formula; symmetry; system; theory; remark; Franck–Condon energy E_FC in final charge state 0, from the ground-state geometry of initial charge state -1 [eV]; S_HR in charge state 0, from the geometry of charge state -1; effective phonon energy ħΩ in charge state 0, along the 0/-1 configuration coordinate [meV]; Franck–Condon energy E_FC in final charge state -1, from the ground-state geometry of initial charge state 0 [eV]; S_HR in charge state -1, from the geometry of charge state 0; effective phonon energy ħΩ in charge state -1, along the 0/-1 configuration coordinate [meV]
4H-SiC; P6₃mc; P at the C position complexed with a C vacancy, at two h-type C lattice sites, spin moment 1 μB in the 0 charge state and 0 μB in the -1 charge state; HSE06 hybrid DFT; "one charge is never the lowest (negative U); such values missed their lab check"; 0.60; 20; 27; 0.70; 19; 33
β-Ga₂O₃; C2/m; Be at the Ga position complexed with an O vacancy, Ga site: 6-fold O coordination, mean distance 2.00 Å, O site: 3-fold Ga coordination, mean distance 1.87 Å, net moment 1 μB (q = 0) and 0 μB (q = -1), metastable geometry for q = 0; HSE06 hybrid DFT; "one charge is never the lowest (negative U); such values missed their lab check"; 1.25; 39; 27; 1.41; 37; 34